| crystal | space group | case | method | density of electronic states g(E) within roughly 0.2 eV on either side of the Fermi level [states/eV per atom] | spin polarization near the Fermi level [%] | maximum spin magnetic moment on a single atom [Bohr magnetons] |
|---|---|---|---|---|---|---|
| NbRuBa2O6 | #123 | (001)-plane biaxial strain: +1% | r²SCAN | 0.216 | -71.77 | 0.951 |